Ni4Si3Ge (Pm, no. 6); PBEsol; V/N 12.2 Å^3/atom
Cs2PbCdBr6 (Pmm2, no. 25), under uniaxial strain of +1.2% in the [010] direction; PET-OMAD-S (machine-learned potential); V/N 37.1 Å^3/atom